| formula | symmetry | functional | energy of mixing from GaAl5N3P3 and InAl5N3P3 in the Cm structure [meV/atom] |
|---|---|---|---|
| InGaAl10N6P6 | #1 | DFT (LDA) | 2.894 |